Q: What does rev-vdW-DF2 on r2SCAN+rVV10 geometries give for the reaction Si-O + HBr → Si-Br + H-O of one molecule with one Si-O bond in regular-density glassy SiO2 (structure created by bond switching) (at the bond with the lowest transition state found) (remark: barely checked against measurements; the glass is a bond-switching model; probably about 0.2 eV too low, to judge by coupled cluster on molecules; the attacked bond doesn't fully break)?
A: The activation barrier (from the molecule's lowest state beside the bond) is 0.39 eV.

Q: What does RPBE//r2SCAN+rVV10 give for the etch step (*N)3SiF + HF(g) + HF(g) → (*N)2SiF2 + *NH + HF(g) (HF breaking the Si-N back bond, with a second HF as the proton's relay) on amorphous Si3N4 with 4.3 NH2 and 4.3 NH per nm² (at the Si that starts bonded to F at 1.61, N at 1.74, N at 1.74 and N at 1.75 Å, whose 1.74 Å bond breaks, 1.16 nm² cell) (remark: r2SCAN+rVV10 missed its lab check on barriers; a barrierless path may exist; a higher saddle may lie on the way; a lower path may exist; a proton is already shared or passed in the adsorbed state; its edge-sharing tetrahedra may be unusually reactive; one patch of a glass that a learned potential made; one site of one small amorphous model; the surface is metastable, as it has a lower form)?
A: The activation barrier (from the adsorbed state) is 2.17 eV.